DFT results

HSE run on LaSiO in R-3m (remark: doubtful: it includes the strain energy of another functional's geometry) finished: enthalpy of formation = -2.24 eV per atom